{"compound": "OH-terminated amorphous HfO2 (6.7 OH nm⁻²)", "system": "reaction O-H* + HfCl4 → O-HfCl3* + HCl at a full inhibitor layer of p-toluidine (bound by toluidine + OH* → C7H8N* + H2O; 4.2 per nm²), 1.19 nm² supercell", "method": "ωB97M-V//r2SCAN+rVV10", "remark": "not checked against measurements; one patch of a glass that a learned potential made; other bonds change too", "reaction energy (from the separated reactants to the adsorbed products) [eV]": 0.03, "reaction energy (from the separated reactants to the separated products) [eV]": 0.42}
{"compound": "β-Si3N4(0001) with 6.0 OH and 6.0 NH per nm², carrying the product of O-H* + Ru(EtCp)(NC4H4) → O-Ru(EtCp)* + pyrrole", "system": "reaction Ru(EtCp)* + H2 → RuH* + EtCpH, 1.50 nm² supercell", "method": "r2SCAN+rVV10", "remark": "not checked against measurements; other bonds change too; the slab has a lower form", "reaction energy (from the separated reactants to the adsorbed products) [eV]": -0.62, "reaction energy (from the separated reactants to the separated products) [eV]": 2.37, "desorption energy of the gaseous product [eV]": 3.00}
{"compound": "NH2/H-terminated Si(100)-(2×1) (one of each per dimer, all NH2 on the same side of the dimer row)", "system": "reaction Si-H* + Ru(tmm)(CO)3 → Si-Ru(CO)3(tmm·H)* (Ru(tmm)(CO)3 = tricarbonyl(trimethylenemethane)ruthenium) at a full inhibitor layer of butanethiol (bound by BuSH + NH2* → C4H9S* + NH3; 3.4 per nm²), 1.18 nm² supercell", "method": "r2SCAN+rVV10", "remark": "not checked against measurements", "reaction energy (from the separated reactants to the adsorbed products) [eV]": 0.33}
{"compound": "clean (100)-oriented TiN surface", "system": "reaction Mo(cht)(CO)3 → Mo(cht)(CO)2* + CO* (and then CO leaves to the gas; Mo(cht)(CO)3 = tricarbonyl(cycloheptatriene)molybdenum) at a full inhibitor layer of ethanol (bound by EtOH → C2H5O* + ½ H2; 6.7 per nm²), less one molecule per cell,, 1.78 nm² supercell", "method": "optB88-vdW//r2SCAN+rVV10", "remark": "not checked against measurements", "reaction energy (from the separated reactants to the adsorbed products) [eV]": 0.49, "reaction energy (from the separated reactants to the separated products) [eV]": 1.21}
{"compound": "bare ruthenium(0001)", "system": "reaction NiCp2 → Ni(C5H5)* + C5H5* (NiCp2 = bis(cyclopentadienyl)nickel) at a full inhibitor layer of (dimethylamino)trimethylsilane (bound by SiMe3(NMe2) → SiC5H14N* + ½ H2; 1.9 per nm²), 1.57 nm² supercell", "method": "rev-vdW-DF2//r2SCAN+rVV10", "remark": "not checked against measurements; the inhibitors move aside, over an unknown barrier", "reaction energy (from the separated reactants to the adsorbed products) [eV]": -2.24}
{"compound": "AlN(0001), with NH2 on three in four of the top Al atoms and NH3 on the rest, carrying the product of Mo(C6H6)2 → Mo(C6H6)* + C6H6", "system": "reaction Mo(C6H6)* + H2 → MoH(C6H6·H)*, 1.00 nm² supercell", "method": "HSE06-D3(BJ)//r2SCAN+rVV10", "remark": "not checked against measurements; its electronic state is in doubt; the polar slab has an unscreened field; the precursor's own reaction is doubtful", "reaction energy (from the separated reactants to the adsorbed products) [eV]": -0.46}
{"compound": "amorphous MoO3 with 4.1 OH per nm² (a model of molybdenum's native oxide)", "system": "reaction [C4H9O3P]H* + Hf(NMe2)4 → [C4H9O3P]Hf(NMe2)3* + HNMe2 (Hf(NMe2)4 = tetrakis(dimethylamido)hafnium) at a full inhibitor layer of butylphosphonic acid (bound by BuPO3H2 + OH* → PC4H10O3* + H2O; 3.4 per nm²), 1.46 nm² cell", "method": "optB88-vdW//r2SCAN+rVV10", "remark": "not checked against measurements; a chelated product may be lower; may be too low, as electrons probably enter the slab's coarsely sampled conduction band; one patch of a glass that a learned potential made", "reaction energy (from the separated reactants to the adsorbed products) [eV]": -3.04}
{"compound": "dried amorphous SiO2 with 1.4 × 10¹⁴ free OH/cm² and strained, exposed surface Si", "system": "reaction Mo(PhEt)2 → Mo(PhEt)* + PhEt (with further changes of bonds; Mo(PhEt)2 = bis(ethylbenzene)molybdenum), 1.45 nm² supercell", "method": "rev-vdW-DF2//r2SCAN+rVV10", "remark": "not checked against measurements; one patch of a glass that a learned potential made; other bonds change too; the slab has a lower form", "reaction energy (from the separated reactants to the adsorbed products) [eV]": -0.64, "reaction energy (from the separated reactants to the separated products) [eV]": -0.06, "desorption energy of the gaseous product [eV]": 0.58}
{"compound": "bare molybdenum(110)", "system": "reaction HfCp2Me2 → HfC6H8* + C5H5* + CH3* (in which further bonds part too; HfCp2Me2 = bis(cyclopentadienyl)dimethylhafnium), 1.12 nm² supercell", "method": "optB88-vdW//r2SCAN+rVV10", "remark": "not checked against measurements; other bonds change too", "reaction energy (from the separated reactants to the adsorbed products, with the surface annealed) [eV]": -2.98}
{"compound": "bare tungsten(110)", "system": "reaction Al(iBu)3 → Al(iBu)2* + iBu* (Al(iBu)3 = triisobutylaluminium) at a full inhibitor layer of aniline (bound by aniline → C6H6N* + ½ H2; 2.7 per nm²), 1.48 nm² supercell", "method": "r2SCAN+rVV10", "remark": "not checked against measurements", "reaction energy (from the separated reactants to the adsorbed products) [eV]": 1.00}
{"compound": "bare copper(111)", "system": "reaction HfCp(NMe2)3 → C11H22HfN3* + H* (by C-H scission; HfCp(NMe2)3 = (cyclopentadienyl)tris(dimethylamido)hafnium) at a full inhibitor layer of butanoic acid (bound by nPrCOOH → C4H7O2* + ½ H2; 6.1 per nm²), less one molecule per cell,, 1.48 nm² supercell", "method": "r2SCAN+rVV10", "remark": "not checked against measurements; a product has no bond to the surface, and might desorb; the inhibitors move aside, over an unknown barrier", "reaction energy (from the separated reactants to the adsorbed products) [eV]": 0.75}
{"compound": "H-terminated Si0.5Ge0.5(100)-(2×1) (one H per dimer atom)", "system": "reaction Ge-H* + B2H6 → Ge-B2H5* + H2, 1.22 nm² supercell", "method": "rev-vdW-DF2//r2SCAN+rVV10", "remark": "not checked against measurements; one random arrangement of the alloy; other bonds change too", "reaction energy (from the separated reactants to the adsorbed products) [eV]": -0.09, "reaction energy (from the separated reactants to the separated products) [eV]": -0.04, "desorption energy of the gaseous product [eV]": 0.05}
{"compound": "bare cubic-phase TaN(100) with a distortion", "system": "reaction Hf(NMe2)4 → C8H23HfN4* + H* (by C-H scission, on the surface's metal atoms; Hf(NMe2)4 = tetrakis(dimethylamido)hafnium), 1.54 nm² supercell", "method": "r2SCAN+rVV10", "remark": "not checked against measurements; a structure isn't fully relaxed; the ideal slab's distortion is peculiar to this cell", "reaction energy (from the separated reactants to the adsorbed products, with the surface annealed) [eV]": -4.74}